Computed values

β-Al2TiO5 [Cmcm] by DFT-PBEsol => mean atomic volume 10.2 Å^3/atom